DFT results

Formula; Space group; System; Theory; Mean atomic volume [A^3/atom]
TaNb₂C₂; R3̄m, rhombohedral; -; DFT-r2SCAN; 12.9
ordered Mg₀.₅Zn₀.₅Se₀.₅S₀.₅; Pna2₁, orthorhombic; -; revPBE0; 23.4
CaAg₂GeS₄; I222, orthorhombic; +0.75% uniaxial strain along [100]; SevenNet-0 (machine-learned potential); 22.3
InGa₅P₅Sb; P3m1, trigonal; -1.2% biaxial strain in the (0001) plane; SevenNet-0 (machine-learned potential); 22.6